LAK on r²SCAN geometries predicts that a hydroxyl's H at interstitial H (charge +1) in amorphous InGaZnO4 (remark: such values missed their lab check, which had only other elements; a learned potential made the glass; some sites aren't minima in HSE06; some sites include a lasting rearrangement of the glass) has a magnitude of the ²H NQCC C_Q, 61-site average of 0.238 MHz, a min abs(C_Q) for ²H over 61 sites of 0.112 MHz, a largest absolute ²H quadrupole coupling constant C_Q among 61 sites of 0.312 MHz, a SD (1σ) of abs(C_Q) for ²H over 61 sites of 0.041 MHz, an unsigned quadrupolar coupling C_Q of the ²H nucleus, average of the 4 sites where its oxygen atom has bonds to 1 Ga and 1 Zn of 0.250 MHz and an unsigned quadrupolar coupling C_Q of the ²H nucleus, average of the 7 sites where its oxygen atom has bonds to 1 Ga and 2 Zn of 0.242 MHz.